Calculated properties

1. exchange reaction Al(CH3)2Cl(g) + BH3(g) → AlH(CH3)2(g) + BH2Cl(g): collision-limit rate theory on ωB97M-V//ωB97X-D3(BJ) (remark: not checked against measurements; no saddle was found, and the real rate may be far lower) upper bound on log10(reaction probability per collision) at 100 °C (high-pressure limit) -9.7, upper bound on log10(reaction probability per collision) at 200 °C (high-pressure limit) -7.6, upper bound on log10(reaction probability per collision) at 300 °C (high-pressure limit) -6.1, upper bound on log10(reaction probability per collision) at 400 °C (high-pressure limit) -5.1
2. HfZrO4 (HZO) (space group Pc), C substituting for O neighboring Ta substituting for Hf, polar orthorhombic phase, Hf and Zr in alternate (001) planes, charge -1, at a 4-fold site of O, C1 symmetry, atom: the defect's C, with 1 Ta, 2 Zr, 1 Hf and 4 O as neighbours: r²SCAN largest principal self-force constant with all other atoms frozen 33.6 eV/Å², intermediate principal value of the onsite force-constant tensor Φii (all other atoms clamped) 18.7 eV/Å², lowest eigenvalue of the single-atom Hessian (all other atoms frozen) 15.5 eV/Å²
3. Ruddlesden-Popper phase Ba3Ti2O7, stress-free, space group Fmm2, the ideal Ruddlesden-Popper cell's axes a ≤ b: PBEsol (remark: not checked against measurements; functionals disagree on how polar it is; the cell is polar, so this may be a frozen ferroelectric's response) polarization estimated from nominal ionic charges 12.5 μC cm⁻²
4. Si-for-Ti substitution at the (011) twin boundary of C54-TiSi2, 0.88 solute atoms per nm², with a the shortest axis and c the longest: r²SCAN (remark: not checked against measurements) E_seg at the most stable site vs. the same site type in bulk TiSi2 (negative if bound) -0.84 eV
5. aqueous [HfCl(OH)3(H2O)2], distorted octahedral, singlet: B3LYP-D4/C-PCM with no outer waters internuclear distance between the most positively charged H and the O bonded to it 0.971 Å, zero-point vibrational energy 222.0 kJ mol⁻¹, coordination number of hafnium 6
6. amorphous Si3N4, surface groups: 4.3 NH2/nm² + 4.3 NH/nm², bis(ethylcyclopentadienyl)ruthenium adsorbed on a full inhibitor layer of butanal (bound by butanal → C4H8O*; 0.9 per nm²), 1.16 nm² cell, gas at 10 Pa: transition-state theory on ωB97M-V//r2SCAN+rVV10 (remark: not checked against measurements; one patch of a glass that a learned potential made; the slab has a lower form; with estimated vibrations) log10 θ_mol,eq (fractional, non-reactive) at 250 °C -3.6
7. wurtzite gallium(III) nitride (space group P63mc), N on the Ga site, in its lowest form at each charge: HSE06 (remark: not checked against measurements) relaxation volume ΔV_rel of the 0 charge state -6.3 Å³, strain derivative of the formation energy in charge state 0 under tensile biaxial strain in the (001) plane 343 meV/%, dE_f/dε (uniaxial stress ∥ [100], tensile ε > 0, q = 0) 117 meV/%
8. SiC (silicon carbide) (space group P63mc), struck Si lattice atom, 4H polytype, on one of the polytype's inequivalent sites, bonded to 4 C, 192-atom cell at 0 K, kicked along [-0.2 -0.8 1 0.35], 54° from pointing at a bonded neighbour, on a line that passes 0.7 Å from the Si atom 4.3 Å ahead, one trajectory after a recoil of 67.5 eV: r2SCAN molecular dynamics distance of the primary knock-on atom (PKA) from its initial position at 3.67 fs 0.78 Å, distance of the primary knock-on atom (PKA) from its initial position at 5.28 fs 1.10 Å, distance of the primary knock-on atom (PKA) from its initial position at 7.5 fs 1.54 Å, distance of the primary knock-on atom (PKA) from its initial position at 10.97 fs 2.20 Å, distance of the primary knock-on atom (PKA) from its initial position at 16.72 fs 3.08 Å, distance of the primary knock-on atom (PKA) from its initial position at 24.44 fs 3.41 Å
9. Ruddlesden-Popper phase Ca4Zr3O10, stress-free, space group P21/c, the ideal Ruddlesden-Popper cell's axes a ≤ b, single domain at 0 K and fixed strain: r2SCAN+rVV10 with PBEsol's Born charges and ε∞ (remark: not checked against measurements; the Ruddlesden-Popper cell can't hold tilts that may lower it) large-signal permittivity along b over ±1 MV/cm 26.1, field-induced polarization along b at 1 MV/cm 2.22 μC cm⁻², energy storage density at 1 MV/cm along b 1.11 J/cm³
10. low-density amorphous structure of InGaZnO4 at 5.53 grams per cubic centimetre, In atom (neighbours O at 2.12, 2.14, 2.15 and 2.37 Å; nearest metal Zn at 3.15 Å; 3.22 Å from the defect) with the most spin in its sphere at an O vacancy holding one H (charge 0; as H on metal; the missing O was bonded to 1 In, 1 Ga and 1 Zn; nearest metals Zn at 1.8 Å, In at 2.4 Å, Ga at 2.8 Å, In at 3.2 Å and Zn at 3.4 Å): LAK on r2SCAN geometries (remark: not checked against measurements; a learned potential made the glass; it may ionize in a larger cell; the isotropic part lacks core polarization; this form is never the stable one in HSE06) isotropic hyperfine constant A_iso of ¹¹⁵In 5743 MHz, smallest-magnitude principal value of the ¹¹⁵In hyperfine tensor 5659 MHz, ¹¹⁵In hyperfine interaction along the principal axis of second-strongest coupling 5660 MHz, largest-magnitude eigenvalue of the In-115 hyperfine matrix 5911 MHz
11. polar orthorhombic ZrO2 (space group 29) with a cation-site Si fraction of 6.25%, (001) film at -2% biaxial strain, one quasi-random Zr30Si2O64 cell, single domain, axis 1 the long one and 3 along the polarization as counted from fluorite: LDA (remark: not checked against measurements; functionals disagree widely) d33,f along the film normal -4.82 pm/V
12. HfCp2Me2 adsorbed on bare W(110), coverage 0.88 per nm², reacted: split into HfC10H10 (on W) and 2 × CH3 (on W), 4 Hf-C bonds opened: r2SCAN+rVV10 (remark: this method missed its lab check; other products may be lower) reactive adsorption energy E_ads vs. gas-phase adsorbate (more negative = stronger binding) -3.43 eV
13. a-In-Zn-O (cation ratio In:Zn = 1:3), O atom (bonded to 1 In and 3 Zn; 3.83 Å from the defect) at interstitial H (charge +1; as a hydroxyl; nearest metals Zn at 2.5 Å, Zn at 2.5 Å, Zn at 2.6 Å, Zn at 2.6 Å and Zn at 2.6 Å): r²SCAN (remark: such values missed their lab check; a learned potential made the glass; includes a lasting rearrangement of the glass) ¹⁷O C_Q -2.15 MHz, EFG asymmetry parameter η 0.81
14. surface reaction SiH3Cl_ads → SiH2Cl_ads + H_ads on NiSi(010) terminated by both Ni and Si atoms (axis convention b < a < c): optB88-vdW//rev-vdW-DF2 (remark: not checked against measurements) ΔEr (each adsorbed species calculated separately) -0.57 eV
15. Ru(PF3)5* → Ru(PF3)4* + PF3* on Ru(0001) precovered with 7.5 O atoms/nm², 1.59 nm² cell: harmonic transition-state theory on RPBE//rev-vdW-DF2 (remark: the reactant is unbound in this method, so this means little) base-10 logarithm of the forward reaction rate constant in s⁻¹ at 200 °C -8.7, base-10 logarithm of the forward reaction rate constant in s⁻¹ at 300 °C -5.0, base-10 logarithm of the forward reaction rate constant in s⁻¹ at 400 °C -2.4
16. wurtzite-structure AlN with 6.25% cation-site occupancy by silicon and 2.08% charge-compensating metal-site vacancies, (0001) film at 0% biaxial strain, one quasi-random Al44Si3N48 cell: r²SCAN (remark: the same calculation in r2SCAN+rVV10 missed its lab check) electromechanical coupling coefficient k_t² 6.5 %
17. single Ir adatom on clean AlN(10-10): HSE06//r2SCAN+rVV10 (remark: the same calculation in r2SCAN+rVV10 missed its lab check on barriers; assumes that the spin changes freely along the path) hopping diffusion barrier E_hop along the lowest-barrier direction 0.254 eV, hopping barrier in the direction with the second-lowest diffusion barrier 1.582 eV
18. SiO2(101) surface (α-cristobalite) bearing 4.9 OH/nm² as single silanols, reaction O-SiH2I* + H2O → O-SiH2(OH)* + HI (co-reactant's ligand exchange; following O-H* + SiH2I2 → O-SiH2I* + HI; the grafted Si is bonded to one O of the surface), 1.63 nm² cell: HSE06-D3(BJ)//r2SCAN+rVV10 (remark: r2SCAN+rVV10 missed its lab check on barriers; the saddle covers only part of the step) surface reaction barrier from the adsorbed reactant, E_act 0.60 eV, apparent barrier referenced to separated reactants -0.12 eV, backward barrier from an intermediate 0.75 eV
19. gas-phase reaction SiHMe(OEt)2 + HF → SiHF(OEt)2 + CH4: transition-state theory on CCSD(T)//PBE0-D3(BJ) (remark: not checked against measurements; the barrier from the reactants' complex may be much higher) log10 of the rate per molecule in s⁻¹ at a co-reactant partial pressure of 100 Pa and 200 °C -13.9, log10 of the rate per molecule in s⁻¹ at a co-reactant partial pressure of 100 Pa and 300 °C -11.1, log10 of the rate per molecule in s⁻¹ at a co-reactant partial pressure of 100 Pa and 400 °C -9.2
20. MoS2 (molybdenum disulphide), struck Mo lattice atom, 2H polytype, bonded to 6 S, 150-atom cell at 0 K, at r2SCAN+rVV10's lattice, kicked about 3° off the line of one of its bonds, towards that neighbour, 3° from pointing at a bonded neighbour, 130° from the c axis, on a line that passes 0.1 Å from the S atom 2.4 Å ahead: r2SCAN molecular dynamics maximum displacement of the primary knock-on atom after a recoil of 6.91 eV 0.77 Å, maximum displacement of the primary knock-on atom after a recoil of 9.95 eV 0.95 Å, maximum displacement of the primary knock-on atom after a recoil of 11.9 eV 1.08 Å, maximum displacement of the primary knock-on atom after a recoil of 14.3 eV 1.35 Å, maximum displacement of the primary knock-on atom after a recoil of 15.7 eV 2.04 Å, maximum displacement of the primary knock-on atom after a recoil of 17.2 eV 2.46 Å
21. sphalerite-type AlN with La occupying 8.33% of the cation sublattice, stress-free, one quasi-random Al44La4N48 cell: HSE06 on r2SCAN+rVV10 geometries (remark: not checked against measurements) total energy difference with respect to the wurtzite phase 99.0 meV per formula unit
22. Si (silicon) (space group Fd-3m), interstitial O at the (111) extrinsic stacking fault, charge 0, relative to its lowest site in the bulk: r2SCAN (VASP) (remark: not checked against measurements) site energy ΔE for 2-fold Si coordination, 0.0 Å from the central plane of the planar defect 0.095 eV, site energy ΔE for 2-fold Si coordination, 1.8 Å from the central plane of the planar defect -0.005 eV, site energy ΔE for 2-fold Si coordination, 3.1 Å from the central plane of the planar defect -0.030 eV
23. first transition state in the aqueous cleavage of the Si-H bond of Si(SiH3)(CH3)(OH)-H (a cluster model of silicon with carbon) by F⁻, 3 further explicit waters, etchant at 1 mol/L, associative path; at this point: Si-F forms: B3LYP-D4/C-PCM distance between the central Si and the leaving H 1.479 Å, imaginary frequency magnitude 47 cm^-1, interatomic distance r(Si-F) for the developing bond 2.274 Å, angle of the bond being formed to the leaving-group bond 77 degrees
24. isolated neutral B–Sb atom pair, lowest electronic state found, relative to the separate atoms: scalar-relativistic MP2 (remark: not checked against measurements) interatomic potential at 1.5 Å 2.686 eV, interatomic potential at 1.6 Å 0.411 eV, interatomic potential at 1.8 Å -1.729 eV, interatomic potential at 2 Å -2.070 eV
25. bare Cu(111), reaction [C6H4N3]* + Ru(tmm)(CO)3 → [C6H4N3]Ru(tmm)(CO)2* + CO (Ru(tmm)(CO)3 = tricarbonyl(trimethylenemethane)ruthenium) at a full inhibitor layer of benzotriazole (bound by benzotriazole → C6H4N3* + ½ H2; 4.7 per nm²), 1.48 nm² cell: optB88-vdW//r2SCAN+rVV10 (remark: not checked against measurements; from a constrained structure, not a true saddle) transition-state energy referenced to the reactants at infinite separation 3.54 eV, ETS − EIS, with the adsorbed state as initial state (IS) 4.10 eV
26. hydrogen interstitial (H_i) in a-In-Ga-Zn-O with In:Ga:Zn = 2:1:2, mean over O sites bonded to 1 In + 1 Ga + 2 Zn: r²SCAN (remark: a learned potential made the glass; not checked against measurements) ΔE relative to the O-site average, q = +1 0.09 eV
27. isolated slab with 6 metal-atom layers built from bulk P21/c HfO2 in the (-111) orientation, bare, doped with 2 Gd for Hf and 1 O vacancy per 44 Å² cell, dopants in the middle layers: r2SCAN on r2SCAN+rVV10 geometries (remark: not checked against measurements) E_sol vs. Gd2O3 (bixbyite, consumed) and HfO2 (monoclinic, released) 0.832 eV per Gd, unsigned change in vacuum-level step relative to the undoped film 0.57 eV
28. CH2-bridged OSG (SiCOH) with CH2 at 25% of the bridging sites (modeled as Si32C16O48H32), reaction Si-C + HCl → Si-Cl + H-C of one molecule with one Si-C bond, at one 1.85 Å bond picked as typical, with the attacked Si bonded to 2 O and 2 C, and the leaving C to 2 H and 2 Si at angles of 110°, 110° and 111° to the bond: r2SCAN+rVV10 (remark: this method missed its lab check on reaction energies; the glass is a bond-switching model) G(products) − G(reactants) at 25 °C with each gas at 1 bar 0.49 eV, G(products) − G(reactants) at 400 °C with each gas at 1 bar 1.05 eV, G(products) − G(reactants) at 900 °C with each gas at 1 bar 1.77 eV
29. Rh(211) with adsorbed CH2CCCH: rev-vdW-DF2 (remark: this method missed its lab check) ΔEf [CH4(g)/H2(g) reference] 3.60 eV
30. bare TiN(100), C atom (bonded to 3 H and Si; one of 3 alike) of intact adsorbed trimethyl(pyrrolidino)silane, coverage 0.86 per nm²: RPBE ΔSCF on r2SCAN+rVV10 geometries (remark: its lab check passed, but had no case like this; the hole is probably overscreened in this small cell) C 1s core-level binding energy relative to EF (calibrated against one experimental peak) 285.56 eV
31. Pt(PF3)3 dissociation into Pt(PF3)2 and PF3 on the Si-terminated (011) surface of PtSi (lattice axes b < a < c): rev-vdW-DF2 (remark: this method puts whole depositions too far uphill) ΔEr (each adsorbed species calculated separately) -0.38 eV
32. NbCoSi (space group Pnma), r2SCAN structure, axes b < a < c: r²SCAN Sharvin conductance per unit area through the (001) plane 0.160 ×10¹⁵ S/m², Sharvin conductance per unit area through the (100) plane 0.136 ×10¹⁵ S/m², Sharvin conductance per unit area through the (010) plane 0.193 ×10¹⁵ S/m², Sharvin conductance per unit area through the (110) plane 0.176 ×10¹⁵ S/m², Sharvin conductance per unit area through the (101) plane 0.149 ×10¹⁵ S/m², Sharvin conductance per unit area through the (011) plane 0.188 ×10¹⁵ S/m²